Computed values

At the r2SCAN+rVV10 on rev-vdW-DF2 geometries level, an ordered monolayer of the carboxylic acid C7H6O2 (R-COOH → RCOO* + ½ H2, R = phenyl) on pristine Re(0001) (Γ = 4.36 molecules nm⁻², 2/cell) (remark: this kind of calculation missed its lab check; such changes were mostly too negative; a ring has leant over, and binds through its carbons) shows a change in work function on coating of -1.54 eV.

According to rev-vdW-DF2, an ordered monolayer of the thiol C6HF5S (R-SH → RS* + ½ H2, R = pentafluorophenyl) on pristine Cu(100) (Γ = 2.63 molecules nm⁻², 1/cell) (remark: this kind of calculation missed its lab check; without the metal adatoms that real thiolates bind; such changes were mostly too negative) has a change in work function on coating of 0.25 eV.

According to rev-vdW-DF2, an ordered monolayer of the alcohol C18H38O (R-OH → RO* + H*, R = octadecyl, H* on a surface anion) on bare Ga2O3(010) in its β phase (Γ = 4.37 molecules nm⁻², 3/cell) (remark: this kind of calculation missed its lab check; such changes were mostly too negative) has a change in work function on coating (the step in the vacuum level, with no band bending) of -1.81 eV.

According to BEEF-vdW on rev-vdW-DF2 geometries, an ordered monolayer of the carboxylic acid C7HF5O2 (R-COOH → RCOO* + ½ H2, R = pentafluorophenyl) on clean RuAl(110) surface (Γ = 3.99 molecules nm⁻², 2/cell) (remark: this kind of calculation missed its lab check; r2SCAN+rVV10's magnetism here may be an artefact; such changes were mostly too negative) has a change in work function on coating of 0.30 eV.